Simulation summary

formula & symmetry & system & functional & remark & energy of substitution [eV] \\
\hline
hexagonal mercury(II) oxide & - & Ti$_\text{Hg}$, 1-in-12 replacement & MACE-MPA-0 (machine-learned potential) & doubtful: it includes the strain energy of another functional's geometry & -6.33 \\
hexagonal intermetallic HfAuIn & P$\bar{6}$m2 & Al$_\text{In}$, 1-in-12 replacement & r²SCAN & - & -0.69 \\
tetragonal intermetallic BaMg$_{2}$Au$_{2}$ & I4/mmm & Ni$_\text{Au}$, 1-in-10 replacement & HSE & - & 1.52 \\
orthorhombic ordered In$_{0.5}$Ga$_{0.5}$As$_{0.75}$Sb$_{0.25}$ & Fmm2 & Sn$_\text{Sb}$, 1-in-4 replacement & LDA & doubtful: it includes the strain energy of another functional's geometry & 0.85 \\
tetragonal lithium calcium uranium fluoride LiCaUF8 & I-4, tetragonal & Ti replacing U (TiU), 1 of 4 replaced & r²SCAN & - & 3.99 \\
orthorhombic platinum silicide & - & Cd$_\text{Si}$, 1-in-16 replacement & HSE & - & 0.33 \\
tetragonal intermetallic Pd$_{9}$AgBi$_{2}$ & P4/mmm & Co$_\text{Pd}$ (site 2 of 4), 1-in-18 replacement & MACE-MPA-0 (machine-learned potential) & - & 1.14 \\
rhombohedral barium bismuth tantalum oxide (Ba$_{2}$BiTaO$_{6}$) & R$\bar{3}$ & Zn$_\text{Bi}$, 1-in-4 replacement & r2SCAN+rVV10 & doubtful & -0.05 \\
SrCaZnPAs & Cmc21 & Cd substituting for Zn, 1 in 6 & HSE & doubtful: it includes the strain energy of another functional's geometry & 0.30 \\
tetragonal silver thallium aluminum sulfide (Ag$_{2}$TlAlS$_{4}$) & I$\bar{4}$ & Pb$_\text{Ag}$ (site 1 of 2), 1-in-8 replacement & GGA-PBEsol & - & 0.43 \\
β1-AlCu$_{3}$ & Fm$\bar{3}$m & Fe$_\text{Al}$, 1-in-8 replacement & r²SCAN & doubtful & 1.58 \\
tetragonal intermetallic LaIr$_{2}$Ga$_{2}$ & I4/mmm & Pb$_\text{Ga}$, 1-in-10 replacement & GGA-PBEsol & - & 1.72 \\
orthorhombic cesium copper zirconium selenide (CsCuZrSe$_{3}$) & Cmcm & Sb$_\text{Se}$ (6-fold site), 1-in-18 replacement & r2SCAN+rVV10 & doubtful: it includes the strain energy of another functional's geometry & 2.66 \\
orthorhombic intermetallic Ca$_{2}$MgAu$_{3}$Al$_{4}$ & C222 & Pb$_\text{Al}$ (site 1 of 3), 1-in-12 replacement & r2SCAN+SOC & - & 1.29 \\
triclinic cesium copper fluoride (Cs$_{3}$CuF$_{6}$) & P$\bar{1}$ & Cl$_\text{F}$ (site 3 of 3), 1-in-18 replacement & HSE & doubtful: it includes the strain energy of another functional's geometry & 1.80 \\
orthorhombic intermetallic TaRuCoPt & Pmmm & Mn$_\text{Co}$, 1-in-8 replacement & PET-OMat-S (machine-learned potential) & - & 0.14 \\
orthorhombic Zn$_{6}$SeTe$_{5}$ & Pmm2 & Cd$_\text{Zn}$ (site 1 of 4), 1-in-12 replacement & r2SCAN+SOC & doubtful: it includes the strain energy of another functional's geometry & 0.10 \\
Sc2MnGe2 & P4/mbm & Cu substituting for Mn, 1 in 6 & r²SCAN & not the ground state & 0.34 \\
tetragonal intermetallic PdCu$_{2}$In & P4/mmm & Co$_\text{Cu}$, 1-in-16 replacement & GAM & - & 0.67 \\
Ti6TaSiC4 & P-6m2 & Sc substituting for Ta, 1 in 4 & HSE & - & -0.08 \\
orthorhombic BaTiO$_{3}$ (BTO) & C222$_{1}$ & Sc$_\text{Ba}$ (site 2 of 2), 1-in-6 replacement & r2SCAN+D3(BJ)-ATM & - & 1.07 \\
orthorhombic intermetallic CaScNi$_{2}$Al$_{4}$ & Amm2 & Cd$_\text{Ca}$, 1-in-4 replacement & HSE & - & 0.64 \\
orthorhombic barium magnesium gold germanide (Ba$_{2}$MgAu$_{4}$Ge$_{3}$) & C222 & In$_\text{Ge}$ (5-fold site), 1-in-9 replacement & SG4 & doubtful: it includes the strain energy of another functional's geometry & 0.12 \\
trigonal In$_{6}$N$_{3}$PAs$_{2}$ & P3m1 & Mg$_\text{In}$ (site 1 of 6), 1-in-18 replacement & LDA & doubtful: it includes the strain energy of another functional's geometry & -0.50 \\
orthorhombic perovskite GaYO$_{3}$ & - & P$_\text{O}$ (4-fold site), 1-in-24 replacement & vdW-DF-cx & doubtful: it includes the strain energy of another functional's geometry & 7.91 \\
tetragonal Bi$_{2}$O$_{2}$Te (bismuth oxytelluride) & I4/mmm & Si$_\text{Te}$, 1-in-5 replacement & r2SCAN+SOC & doubtful: it includes the strain energy of another functional's geometry & 2.12 \\
MgTiIrPt & I-4m2 & Ni substituting for Pt, 1 in 8 & r2SCAN+rVV10 & - & 1.35 \\
hexagonal RbCoCl$_{3}$ (rubidium cobalt trichloride) & P6$_{3}$/mmc & Cu$_\text{Co}$, 1-in-6 replacement & HSE & doubtful: it includes the strain energy of another functional's geometry & 1.79 \\
tetragonal AIS & - & Pb$_\text{In}$, 1-in-8 replacement & HSE & doubtful: it includes the strain energy of another functional's geometry & 1.85 \\
hexagonal InV$_{4}$C$_{2}$Sb & P$\bar{6}$m2 & Zn$_\text{In}$, 1-in-4 replacement & HSE & - & 0.13 \\
tetragonal gold gallium selenide (AuGa$_{2}$Se$_{4}$) & P$\bar{4}$2m & Fe$_\text{Ga}$, 1-in-8 replacement & GGA-PBEsol & - & 1.06 \\
trigonal Sn$_{4}$NbS$_{6}$Se$_{4}$ & P3m1 & P$_\text{Se}$ (site 3 of 4), 1-in-12 replacement & HSE06+D3(BJ) & doubtful: it includes the strain energy of another functional's geometry & 2.12 \\